RPBE//rev-vdW-DF2 predicts that CHOH adsorbed on a (111) iridium surface already carrying 1.9 acetylacetonate groups per square nanometer (1.61 nm² cell, acac: acetylacetonate) (remark: the same calculation in rev-vdW-DF2 missed its lab check on clean surfaces) has a formation energy (gas-phase references: CH4, H2O, H2) of 1.79 eV.

RPBE//rev-vdW-DF2 gives Al(CH3)Cl/Rh(100) (remark: the same calculation in rev-vdW-DF2 missed its lab check; some starts fell apart, so it may be short-lived) a formation energy relative to Al(s), CH4(g), HCl(g) and H2(g) of -1.78 eV.